Simulation summary

According to r2SCAN+rVV10, VO3 (space group No. 12) has an in-plane electron effective mass of 3.1 m_0, an electron effective mass mn* (density of states) of 6.9 m_0, a Nc at 300 K of 4.6e+20 per cm³, an energy of the next same-spin conduction band above the lowest conduction band of 0.01 eV, a density-of-states mass md* for holes of 33 m_0 and a NV (300 K) of 4.7e+21 per cm³.
According to r2SCAN+rVV10, NaAuCl6 (space group No. 12) has an in-plane electron effective mass of 3.4 m_0, an electron effective mass mn* (density of states) of 8.0 m_0, a Nc at 300 K of 5.7e+20 per cm³, an energy of the next conduction band above the lowest one of 0.13 eV, an effective mass (holes) of 3.1 m_0 and an effective hole mass in the layer plane of 7.2 m_0.
At the r2SCAN+rVV10 level, Pb2As3O6Cl (space group No. 62) shows an in-plane electron effective mass of 1.4 m_0, an electron effective mass mn* (density of states) of 1.8 m_0, a Nc at 300 K of 6.2e+19 per cm³, an energy of the next conduction band above the lowest one of 0.00 eV, an effective mass (holes) of 2.3 m_0 and an effective hole mass in the layer plane of 2.8 m_0.
According to r2SCAN+rVV10, Y3ScO4Br4 (space group No. 38) has an in-plane electron effective mass of 4.0 m_0, an electron effective mass mn* (density of states) of 4.4 m_0, a Nc at 300 K of 2.3e+20 per cm³, an energy of the next conduction band above the lowest one of 0.43 eV, an effective mass (holes) of 1.7 m_0 and an effective hole mass in the layer plane of 2.4 m_0.
According to r2SCAN+rVV10, Ba3Hf2Se7 (space group No. 65) has an in-plane electron effective mass of 0.17 m_0, an electron effective mass mn* (density of states) of 0.64 m_0, a Nc at 300 K of 1.3e+19 per cm³, an energy of the next conduction band above the lowest one of 0.04 eV, an effective mass (holes) of 1.4 m_0 and an effective hole mass in the layer plane of 1.5 m_0.
According to r2SCAN+rVV10, C4H6Ag2Mo4N6O13 (space group No. 2) has an in-plane electron effective mass of 21 m_0, an electron effective mass mn* (density of states) of 11 m_0, a Nc at 300 K of 9.7e+20 per cm³, an energy of the next conduction band above the lowest one of 0.41 eV, an effective mass (holes) of 5.4 m_0 and an effective hole mass in the layer plane of 3.7 m_0.
At the r2SCAN+rVV10 level, TlTaOCl4 (space group No. 5) shows an in-plane electron effective mass of 0.68 m_0, an electron effective mass mn* (density of states) of 3.0 m_0, a Nc at 300 K of 1.3e+20 per cm³, an energy of the next conduction band above the lowest one of 2.07 eV, an effective mass (holes) of 0.79 m_0 and an effective hole mass in the layer plane of 0.59 m_0.
At the r2SCAN+U level, CaCrO2I (space group C2/m) shows an in-plane electron effective mass of 1.3 m_0, an electron effective mass mn* (density of states) of 4.9 m_0, a Nc at 300 K of 2.7e+20 per cm³, an energy of the next same-spin conduction band above the lowest conduction band of 0.47 eV, an effective mass (holes) of 3.6 m_0 and an effective hole mass in the layer plane of 2.4 m_0.
At the r2SCAN+rVV10 level, C5H5CoN7O2 (space group No. 14) shows an in-plane electron effective mass of 6.0 m_0, an electron effective mass mn* (density of states) of 6.5 m_0, a Nc at 300 K of 4.1e+20 per cm³, an energy of the next same-spin conduction band above the lowest conduction band of 0.00 eV, an exchange splitting between the conduction band minima of the two spin channels of 0.42 eV and an effective mass (holes) of 22 m_0.
According to r2SCAN+U+rVV10, titanium(II) chloride (space group No. 7) has an in-plane electron effective mass of 2.8 m_0, an electron effective mass mn* (density of states) of 6.6 m_0, a Nc at 300 K of 4.2e+20 per cm³, an energy of the next same-spin conduction band above the lowest conduction band of 0.44 eV, an effective mass (holes) of 4.7 m_0 and an effective hole mass in the layer plane of 3.1 m_0.
At the r2SCAN+rVV10 level, C10H18O4Pb (space group No. 2) shows an in-plane electron effective mass of 2.1 m_0, an electron effective mass mn* (density of states) of 2.7 m_0, a Nc at 300 K of 1.1e+20 per cm³, an energy of the next conduction band above the lowest one of 0.21 eV, an effective mass (holes) of 3.3 m_0 and an effective hole mass in the layer plane of 2.2 m_0.
According to r2SCAN+rVV10, RbPaOBr4 (space group No. 12) has an in-plane electron effective mass of 23 m_0, an electron effective mass mn* (density of states) of 20 m_0, a Nc at 300 K of 2.3e+21 per cm³, an energy of the next conduction band above the lowest one of 0.20 eV, an effective mass (holes) of 1.5 m_0 and an effective hole mass in the layer plane of 1.2 m_0.
At the r2SCAN+rVV10 level, C7H7MgNO6 (space group C2/c) shows an in-plane electron effective mass of 4.5 m_0, an electron effective mass mn* (density of states) of 4.7 m_0, a Nc at 300 K of 2.6e+20 per cm³, an energy of the next conduction band above the lowest one of 0.00 eV, an effective mass (holes) of 5.3 m_0 and an effective hole mass in the layer plane of 3.6 m_0.
According to r2SCAN+U+rVV10, Cr(NH3)F3 (space group Aem2) has an in-plane electron effective mass of 0.86 m_0, an electron effective mass mn* (density of states) of 3.6 m_0, a Nc at 300 K of 1.7e+20 per cm³, an energy of the next same-spin conduction band above the lowest conduction band of 0.71 eV, an effective mass (holes) of 9.4 m_0 and an effective hole mass in the layer plane of 14 m_0.
According to r2SCAN+U+rVV10, PaTiBr6 (space group No. 12) has an in-plane electron effective mass of 3.1 m_0, an electron effective mass mn* (density of states) of 7.6 m_0, a Nc at 300 K of 5.3e+20 per cm³, an energy of the next same-spin conduction band above the lowest conduction band of 0.04 eV, an exchange splitting between the conduction band minima of the two spin channels of 0.52 eV and an effective hole mass in the layer plane of 46 m_0.
According to DFT (r2SCAN), palladium difluoride (space group No. 61) has an in-plane electron effective mass of 3.9 m_0, an electron effective mass mn* (density of states) of 7.8 m_0, a Nc at 300 K of 5.5e+20 per cm³, an energy of the next conduction band above the lowest one of 0.00 eV, an effective mass (holes) of 4.0 m_0 and an effective hole mass in the layer plane of 4.2 m_0.
At the r2SCAN+rVV10 level, BiInS3 (space group No. 40) shows an in-plane electron effective mass of 0.36 m_0, an electron effective mass mn* (density of states) of 0.41 m_0, a Nc at 300 K of 6.5e+18 per cm³, an energy of the next conduction band above the lowest one of 0.52 eV, an effective mass (holes) of 1.2 m_0 and an effective hole mass in the layer plane of 1.1 m_0.
At the r2SCAN+rVV10 level, InSbS (space group No. 8) shows an in-plane electron effective mass of 0.21 m_0, an electron effective mass mn* (density of states) of 0.41 m_0, a Nc at 300 K of 6.5e+18 per cm³, an energy of the next conduction band above the lowest one of 0.88 eV, an effective mass (holes) of 0.51 m_0 and an effective hole mass in the layer plane of 1.1 m_0.
At the r2SCAN+U+rVV10 level, CoMnBr4 (space group No. 12) shows an in-plane electron effective mass of 10 m_0, an electron effective mass mn* (density of states) of 9.2 m_0, a Nc at 300 K of 6.9e+20 per cm³, an energy of the next same-spin conduction band above the lowest conduction band of 0.42 eV, an effective mass (holes) of 2.8 m_0 and an effective hole mass in the layer plane of 1.9 m_0.
At the r2SCAN+rVV10 level, AuPS2 (space group No. 6) shows an in-plane electron effective mass of 0.28 m_0, an electron effective mass mn* (density of states) of 0.80 m_0, a Nc at 300 K of 1.8e+19 per cm³, an energy of the next conduction band above the lowest one of 1.60 eV, an effective mass (holes) of 0.88 m_0 and an effective hole mass in the layer plane of 0.59 m_0.
At the r2SCAN+rVV10 level, CaGe2Br6 (space group C2/m) shows an in-plane electron effective mass of 0.41 m_0, an electron effective mass mn* (density of states) of 0.73 m_0, a Nc at 300 K of 1.6e+19 per cm³, an energy of the next conduction band above the lowest one of 0.26 eV, an effective mass (holes) of 1.5 m_0 and an effective hole mass in the layer plane of 1.6 m_0.
At the r2SCAN+rVV10 level, CuZn(OH)3Cl (space group P21/m) shows an in-plane electron effective mass of 7.3 m_0, an electron effective mass mn* (density of states) of 8.3 m_0, a Nc at 300 K of 6e+20 per cm³, an energy of the next same-spin conduction band above the lowest conduction band of 0.23 eV, an effective mass (holes) of 4.2 m_0 and an effective hole mass in the layer plane of 3.0 m_0.
At the r2SCAN+rVV10 level, PaBr3 (space group No. 2) shows an in-plane electron effective mass of 2.9 m_0, an electron effective mass mn* (density of states) of 1.6 m_0, a Nc at 300 K of 4.9e+19 per cm³, an energy of the next same-spin conduction band above the lowest conduction band of 0.14 eV, an exchange splitting between the conduction band minima of the two spin channels of 0.58 eV and an effective mass (holes) of 4.1 m_0.
According to r2SCAN+rVV10, Sc2S2IBr (space group Pmm2) has an in-plane electron effective mass of 1.7 m_0, an electron effective mass mn* (density of states) of 4.4 m_0, a Nc at 300 K of 2.3e+20 per cm³, an energy of the next conduction band above the lowest one of 0.00 eV, an effective mass (holes) of 0.55 m_0 and an effective hole mass in the layer plane of 0.39 m_0.